Computed values

With PBEsol, we obtain for Pd on Co's site in B20 CoSi [P213] (remark: not checked against measurements) a P_min, lowest principal value of the elastic dipole tensor Pij (P > 0 for expansion) of 8.3 eV, an intermediate eigenvalue of the elastic dipole tensor (positive for lattice expansion) of 8.3 eV and a highest principal component of the elastic dipole tensor, P_max (positive for expansion of the host) of 10.7 eV.
Calculations on a nitrogen-on-gallium antisite in GaN (in its lowest form at each charge) with HSE06 (remark: not checked against measurements) yield an algebraically smallest eigenvalue of Pij, the elastic dipole tensor, in the +2 charge state with EF at the valence-band edge (positive if the crystal expands) of -8.1 eV, an elastic dipole P_mid (intermediate eigenvalue, positive for outward expansion of the crystal), charge +2, EF = VBM of -3.4 eV and a largest principal value of the elastic dipole tensor in charge state +2 with the Fermi level at the VBM (positive for lattice expansion) of 13.4 eV.